Computed values

* orthorhombic Sc5In intermetallic (#65): r2SCAN d_NN(Sc–Sc) 3.18 angstrom, nearest-neighbour Sc–In distance 3.20 angstrom
* tetragonal Ti6CON (#102): r2SCAN nearest-neighbour Ti–C distance 2.07 angstrom, nearest-neighbour Ti–N distance 2.07 angstrom, nearest-neighbour Ti–O distance 2.09 angstrom
* cubic Na3SeO4F (#215): r2SCAN nearest-neighbour Se–O distance 1.65 angstrom, nearest-neighbour Na–O distance 2.39 angstrom, nearest-neighbour Na–F distance 2.50 angstrom
* tetragonal Pa2Rb3Se5Cl2 (#139): r²SCAN+rVV10 nearest-neighbour Pa–Cl distance 2.73 angstrom, nearest-neighbour Pa–Se distance 2.74 angstrom, nearest-neighbour Rb–Cl distance 3.24 angstrom, nearest-neighbour Rb–Se distance 3.53 angstrom